DFT results

## cubic Laves phase GdMg2
DFT-r2SCAN results
bulk modulus: 42 GPa

## TmNi4B4 in P4_2/nmc
DFT-PBE results
bulk modulus: 210 GPa